A W substitutional on In in zinc-blende InSb was studied in r²SCAN+rVV10, where its shortest W–Sb bond length, q = +1 equals 2.67 Å and its off-center distance of the W dopant, charge state +1 equals 0.08 Å.